First-principles data

[hybrid DFT (HSE06)] CoPO4 (space group Pca21, orthorhombic): calculated minimum direct band gap = 3.05 eV
[DFT (r2SCAN)] MgAl2O4 (space group R3m, rhombohedral): calculated minimum direct band gap = 5.27 eV